Simulation summary

The reaction GeH4(g) → GeH3* + H* (dissociative adsorption) at two neighbouring atoms of a step's edge (bare Si and bare Si) on bilayer-stepped 4H-SiC(000-1), otherwise H-saturated (lateral cell area of 2.62 nm²) was studied in HSE06-D3(BJ)//r²SCAN+rVV10 (remark: r2SCAN+rVV10 missed its lab check on barriers; a barrierless path may exist; a spin crossing wasn't calculated; a structure isn't fully relaxed; its electronic state is in doubt), where its activation barrier from the adsorbed state equals 0.01 eV, its transition-state energy relative to the separated reactants equals -0.35 eV and its overall kinetic barrier (largest cumulative energy climb between any state and a later one) equals 0.01 eV.

Within HSE06-D3(BJ)//r²SCAN+rVV10, the reaction C2H2N3* + H2 → triazole + H* at a full inhibitor layer of 1,2,4-triazole (bound by triazole + NH2* → C2H2N3* + NH3; 3.4 per nm²) on a-Si<sub>3</sub>N<sub>4</sub> surface bearing 4.3 NH<sub>2</sub> groups and 4.3 NH groups per nm² (slab cell with a surface area of 1.16 nm²) (remark: r2SCAN+rVV10 missed its lab check on layers' densities and losses; its edge-sharing tetrahedra may be unusually reactive; one patch of a glass that a learned potential made; the slab has a lower form) is found to have an E<sub>a</sub> from the adsorbed state of 3.20 eV, a transition-state energy relative to the separated reactants of 3.08 eV and an overall energy change of reaction from isolated reactants to isolated products of 0.88 eV.